Calculated properties

formula & system & method & remark & result \\
\hline
bare Cu(111) & inhibitor layer of CF3C2H4SH (bound by CF3C2H4SH → C3H4SF3* + ½ H2), 1.48 nm² cell & RPBE//r²SCAN+rVV10 & r2SCAN+rVV10 missed its lab check on layers' densities and losses & saturation coverage (until sites run out or further molecules gain over 0.9 eV less than the first) 4.7 molecules per nm² \\
amorphous HfO$_{2}$ surface with 6.7 OH per nm², after dissociative adsorption Mo(cht)(CO)$_{3}$ → Mo(cht)(CO)$_{2}$* + CO & H2 adsorbed, in-plane cell area 1.19 nm², pressure of the gas 10 Pa & transition-state theory on optB88-vdW//r²SCAN+rVV10 & not checked against measurements; one patch of a glass that a learned potential made; the precursor's own reaction is doubtful; the reference surface relaxed to a lower form & log10 of the equilibrium fractional coverage by the intact molecule, ignoring reactions (250 °C) -7.7 \\
amorphous Si$_{3}$N$_{4}$, surface groups: 4.3 NH$_{2}$/nm² + 4.3 NH/nm² & reaction N-H* + Ir(MeCp)(chd) → N-Ir(chd)* + MeCpH (Ir(MeCp)(chd) = (1,3-cyclohexadiene)(methylcyclopentadienyl)iridium), A = 1.16 nm² per cell & r²SCAN+rVV10 & one patch of a glass that a learned potential made; the slab has a lower form & Bader charge of the reacting Ir atom at the transition state 0.74 e \\
dried amorphous SiO2, with strained, exposed Si and 1.4 free OH per nm² & bis(ethylcyclopentadienyl)ruthenium adsorbed on a full inhibitor layer of butanethiol (bound by BuSH → C4H9S* + H*; 0.7 per nm²), 1.45 nm² cell & rev-vdW-DF2//r²SCAN+rVV10 & not checked against measurements; one patch of a glass that a learned potential made; the slab has a lower form & molecular adsorption energy (negative if bound) -0.82 eV \\
Si(100)-(2×1), with one H on each dimer atom, carrying the product of Si-H* + MoCp2H2 → Si-MoH2(C5H5)* + CpH & H2 adsorbed, A = 1.18 nm² per cell & transition-state theory on rev-vdW-DF2//r²SCAN+rVV10 & not checked against measurements; the precursor's own reaction is doubtful & log10 of the rate constant of molecular desorption in s⁻¹ (150 °C) 11.6; log10 of the rate constant of molecular desorption in s⁻¹ (250 °C) 11.6; log10 of the rate constant of molecular desorption in s⁻¹ (350 °C) 11.5; log10 of the rate constant of molecular desorption in s⁻¹ (450 °C) 11.4 \\
bare Ru(10-10) & reaction Ru(EtCp)2 → C14H17Ru* + H* (by C-H scission; Ru(EtCp)2 = bis(ethylcyclopentadienyl)ruthenium) at a full inhibitor layer of (dimethylamino)trimethylsilane (bound by SiMe3(NMe2) → SiC5H14N* + ½ H2; 2.2 per nm²), 0.92 nm² cell, gas at 10 Pa & transition-state theory on optB88-vdW//r²SCAN+rVV10 & not checked against measurements; assumes that the H is carried off; its electronic state is in doubt; r2SCAN+rVV10's magnetism here may be an artefact; with estimated vibrations & log10 of the net rate per site in s⁻¹, ignoring competing reactions (150 °C) 4.2; log10 of the net rate per site in s⁻¹, ignoring competing reactions (250 °C) 4.1; log10 of the net rate per site in s⁻¹, ignoring competing reactions (350 °C) 3.9 \\
clean Mo(110) surface & (tert-butylimido)tris(dimethylamido)tantalum adsorbed on a full inhibitor layer of aniline (bound by aniline → C6H6N* + ½ H2; 2.6 per nm²), in-plane cell area 1.54 nm², pressure of the gas 10 Pa & transition-state theory on r²SCAN+rVV10 & not checked against measurements; with estimated vibrations & log10 of the equilibrium fractional coverage by the intact molecule, ignoring reactions (250 °C) -7.7 \\
amorphous MoO3 with 4.1 OH per nm² (a model of molybdenum's native oxide), carrying the product of Ru(chd)(CO)3 → Ru(chd)(CO)2* + CO & reaction Ru(chd)(CO)2* + H2 → RuH(CO)2(chd·H)*, 1.46 nm² cell & rev-vdW-DF2//r²SCAN+rVV10 & not checked against measurements; one patch of a glass that a learned potential made; the precursor's own reaction is doubtful & reaction energy (from the separated reactants to the adsorbed products) -0.31 eV \\
amorphous Al$_{2}$O$_{3}$ surface with an OH density of 7.2 nm⁻² & reaction O-H* + InMe3 → O-InMe2* + CH4 (InMe3 = trimethylindium) at a full inhibitor layer of (dimethylamino)trimethylsilane (bound by SiMe3(NMe2) + H* → SiC3H9* + C2H7N; 2.7 per nm²), A = 1.11 nm² per cell & rev-vdW-DF2//r²SCAN+rVV10 & not checked against measurements; one patch of a glass that a learned potential made; the slab has a lower form & reaction energy (from the separated reactants to the adsorbed products) -1.74 eV \\
clean W(110) surface & reaction Mo(MeCp)(CO)2(NO) → O* + C8H7MoNO2* (Mo(MeCp)(CO)2(NO) = dicarbonyl(methylcyclopentadienyl)(nitrosyl)molybdenum) at a full inhibitor layer of butanethiol (bound by BuSH → C4H9S* + ½ H2; 6.1 per nm²), in-plane cell area 1.48 nm², pressure of the gas 10 Pa & transition-state theory on r²SCAN+rVV10 & not checked against measurements; a structure isn't fully relaxed; from a constrained structure, not a true saddle; the final products' energy is unknown; the inhibitors move aside, over an unknown barrier; with estimated vibrations & log10 of the net rate per site in s⁻¹, ignoring competing reactions (150 °C) -55.6; log10 of the net rate per site in s⁻¹, ignoring competing reactions (250 °C) -46.0; log10 of the net rate per site in s⁻¹, ignoring competing reactions (350 °C) -39.4 \\
bare TiN(100) & Mo(CO)6 adsorbed on a full inhibitor layer of HCOOH (bound by HCOOH → CHO2* + ½ H2; 5.6 per nm²), less one molecule per cell,, 1.78 nm² cell & optB88-vdW//r²SCAN+rVV10 & not checked against measurements; its electronic state is in doubt & molecular adsorption energy (negative if bound) -0.98 eV \\
uncovered cubic TaN(100) in a distorted form & reaction C2H3O2* → CH3* + CO2 at a full inhibitor layer of acetic acid (bound by AcOH → C2H3O2* + ½ H2; 5.2 per nm²), A = 1.54 nm² per cell & rev-vdW-DF2//r²SCAN+rVV10 & r2SCAN+rVV10 missed its lab check on layers' densities and losses; a higher saddle may lie on the way; the ideal slab's distortion is peculiar to this cell & activation barrier 2.70 eV \\